First-principles data

- AgCu4Sn (space group F-43m, No. 216): vdW-DF-cx volume 14.1 A^3/atom
- roquesite (copper indium disulfide), under biaxial strain of +3% in the (001) plane: PBEsol min. optical phonon freq. at Γ (imag. as negative) 72.16 cm-1, average lattice thermal conductivity at 300 K 10.03 W/m·K, phonon thermal conductivity perpendicular to the c-axis at 300 K 10.36 W/m·K, c-axis component of the lattice thermal conductivity tensor at 300 K 9.370 W/m·K, average lattice thermal conductivity of the isotopically pure crystal at 300 K 10.09 W/m·K; vs experiment: unstrained CuInS2 (chalcopyrite, I-42d): thermal conductivity = 0.037 W/(cm K)
- L21 Fe2GaMn: MS-B86bl (remark: not the ground state) magnetic moment 1.36 Bohr magnetons per atom
- Ba2CuNiGe6 (space group Amm2), at 4 GPa: PBEsol min. optical phonon freq. at Γ (imag. as negative) 84.69 cm-1
- Ti2TaNbRu4 (space group P4/mmm): MACE-MPA-0 (machine-learned potential) min. optical phonon freq. at Γ (imag. as negative) 101.5 cm-1
- Al4As2NP (space group P3m1, No. 156): revTPSS (remark: doubtful: it includes the strain energy of another functional's geometry) heat of formation -0.45 eV/atom
- Cu2InSc3 (space group P4/mmm, No. 123): r2SCAN+SOC calculated energy gap 0.00 eV
- 2H-elemental silicon, [1-100]–[0001] shear strain: +3%: PBEsol min. optical phonon freq. at Γ (imag. as negative) 93.15 cm-1
- Ge2Si7Sn (space group R3m, No. 160): PET-OMat-S (machine-learned potential) C44 43.05 GPa, Poisson's ratio ν_H in the Hill approximation 0.222, empirical-model Hv 7.376 GPa, polycrystalline longitudinal sound velocity 6.324 km s⁻¹, v_t (polycrystal) 3.782 km s⁻¹, Debye temperature from elastic wave velocities 442.1 K
- Ga3Mg2Ni (space group Pmm2, No. 25): HSE12+SOC (remark: doubtful: the k-mesh, or the interpolation on it, may be too coarse) density of states within about 0.2 eV of the Fermi energy 0.282 states/eV per atom
- Ba4Li3AgSb4 (space group Imm2): r²SCAN (remark: doubtful) static dielectric constant 19.4
- Al4AsP3 (space group R-3m, No. 166): HSE06 min. optical phonon freq. at Γ (imag. as negative) 83.31 cm-1
- SiGe5 (space group P63mc): HSE06 calculated minimum direct energy gap 0.590 eV, directional harmonic mean hole mass ⟨1/m_h*⟩⁻¹ 0.112 m_0
- Cd8S6TeSe (space group Pm): vdW-DF3-opt1 directional harmonic mean hole mass ⟨1/m_h*⟩⁻¹ 0.265 m_0
- WSSe (space group P-3m1), -0.8% biaxial strain in the (0001) plane: GFN1-xTB (tight binding) strain energy E_s 1.618 meV atom⁻¹, mean biaxial stress (tension positive) -1.822 GPa
- InSSb3Se5 (space group Cm, No. 8): r2SCAN-L average electron effective mass 0.29 m_0
- GePbSSe2Sn (space group Amm2, No. 38): PBEsol heat of formation -0.37 eV/atom
- Mg2Zn3Te5 (space group R3m): PBEsol static dielectric constant 10.0
- thallium tetrafluoroaluminate (space group P4/mmm, No. 123): RPA@r2SCAN heat of formation -3.22 eV/atom
- NbO6ScSn2 (space group Amm2, No. 38): LDA (remark: doubtful) average electron effective mass 0.38 m_0
- Bi2Cs2SrZn (space group P-4m2, No. 115): HSE12 calculated energy gap 0.74 eV
- Ge6Si3Sn (space group Cm, No. 8), [010]–[100] shear strain: +1.12%: GFN1-xTB (tight binding) strain energy E_s 0.258 meV atom⁻¹, τ_shear 0.304 GPa
- Hg3Mg4S6Se (space group R3m, No. 160), under 1 GPa: vdW-DF3-opt1 calculated minimum direct energy gap 0.146 eV
- Ag2CuAl (space group P4mm): HSE06 density of states within about 0.2 eV of the Fermi energy 0.193 states/eV per atom, avg. Fermi velocity v_F 12.12 10⁵ m/s